| Compound | Space group | System | Method | Remark | Result |
|---|---|---|---|---|---|
| SrAuNi4 | No. 187 | - | PET-OMat-S (machine-learned potential) | - | elastic stiffness constant C44 56.70 GPa; ν_VRH 0.304; longitudinal sound speed in the polycrystalline material 4.379 km s⁻¹; shear sound speed (polycrystalline) 2.323 km s⁻¹; Debye temperature (elastic) 306.9 K |
| SbS | No. 164 | +0.5% (0001) biaxial strain | r2SCAN+D3(BJ) | - | theoretical energy gap 0.0 eV |
| Ni3Sn | P63/mmc | at 4 GPa | DFT (PBEsol) | - | density of states N(E) averaged over approximately EF ± 0.2 eV 0.565 states/eV per atom |
| UPdAs2 | No. 129 | - | r2SCAN meta-GGA | doubtful | VRH shear modulus G 43.97 GPa; VRH-averaged elastic modulus E 116.1 GPa; elastic stiffness constant C11 185.2 GPa; elastic stiffness constant C12 129.7 GPa; elastic stiffness constant C13 57.26 GPa; elastic stiffness constant C33 144.6 GPa |
| C14H8ClNO2 | P212121 | at 1.5 GPa | HSE06+D3(BJ) | doubtful: the cell isn't fully relaxed | theoretical energy gap 2.7 eV |
| Co2PdNi6 | No. 12 | - | MACE-MPA-0 (machine-learned potential) | - | ΔHf 0.0 eV/atom |
| NbS2 | No. 166 | - | r2SCAN+D3(BJ) | - | average volume per atom 20 Å3/atom |
| VTaGe | No. 139 | - | DFT (PBEsol) | - | lowest zone-center optical phonon frequency (negative if imaginary) 101.4 cm⁻¹ |